Computed values

Task: estimate the r2SCAN result for SrZnSi2 (Cmcm).
Answer: interband part of Im ε(ω) at a photon energy of 0.5 eV 28, interband part of Im ε(ω) at a photon energy of 0.75 eV 21, interband part of Im ε(ω) at a photon energy of 1 eV 20, interband part of Im ε(ω) at a photon energy of 1.25 eV 15, interband part of Im ε(ω) at a photon energy of 1.5 eV 15 and interband part of Im ε(ω) at a photon energy of 2 eV 13